Computed values

Compound & Symmetry & Case & Functional & Remark & Isotropic ²⁹Si hyperfine coupling a [MHz] & Axial ²⁹Si hyperfine coupling b (A∥ = a + 2b) [MHz] \\
\hline
β-Si3N4 & P63/m & Ti on Si's site next to a vacancy of N, charge -3, spin 1, on the N site with 3 Si at a mean 1.74 Å, about Cs symmetry, nucleus: Si with 4 N at 1.65 to 1.76 Å, 3.31 Å from the atom with the most spin, mean of 2 alike & r2SCAN on HSE06 geometries & the ground state is unsure; the isotropic part lacks core polarization & -25.6 & -1.09 \\
4H-silicon carbide & No. 186 & Ni$_\text{i}$, 4H polytype, charge +1, spin 1/2, about Cs symmetry, nucleus: Si with 4 C at 1.85 to 1.89 Å, 3.74 Å from the atom with the most spin & DD-PBE0 on HSE06 geometries & the isotropic part lacks core polarization & 8.54 & 0.18 \\
alpha-quartz silica & - & Pt$_\text{i}$, charge +1, spin 1/2, about C2 symmetry, nucleus: Si with 4 O at 1.59 to 1.67 Å, 2.78 Å from the atom with the most spin, mean of 2 alike & r2SCAN on HSE06 geometries & the isotropic part lacks core polarization & 3.24 & -0.43 \\
silicon-I & - & Sc$_\text{i}$, charge 0, spin 3/2, about Td symmetry, nucleus: Si with 4 Si at 2.35 Å, 9.73 Å from the atom with the most spin, mean of 12 alike & PBEsol on HSE06 geometries & the ground state is unsure; sensitive to the k-mesh; the isotropic part lacks core polarization & -3.94 & -0.03 \\
zinc-blende Si$_{0.5}$Ge$_{0.5}$ & - & V$_\text{Si}$, an ordered alloy, charge +1, spin 1/2, about C3v symmetry, nucleus: Si with 4 Ge at 2.40 to 2.43 Å, 5.95 Å from the atom with the most spin, mean of 3 alike & r2SCAN on HSE06 geometries & sensitive to the k-mesh; the isotropic part lacks core polarization & -13.2 & -3.21 \\
sinoite (disilicon dinitride oxide) & - & V$_\text{N}$, charge +2, spin 1/2, about C1 symmetry, nucleus: Si with 1 O at 1.59 Å and 2 N at 1.69 to 1.70 Å, with the most spin & r2SCAN on HSE06 geometries & this charge is never the stable one; the isotropic part lacks core polarization & -269 & -28.6 \\